Computed values

With DFT (PBEsol), we obtain for HfTaAl6 (space group P4/mmm) a K0 of 124 GPa.
With B3LYP, we obtain for Ba7MgTa16O48 (space group Cm) a magnetic moment per atom of 0.00 μB/atom.
With r2SCAN meta-GGA, we obtain for C14 CeOs2 (space group P6_3/mmc) a crystal density of 15.81 g/cm3, a signed distance to the hull of all other phases (positive above) of -109 meV atom⁻¹, a cohesive energy of 6.98 eV atom⁻¹ and a DOS at EF of 1.04 per eV per atom.
With RPA, on RPBE's structures, we obtain for the (001) face of Hf3AlN (space group Cmcm) a ΔE_ads of CO at the RPA level of -2.24 eV.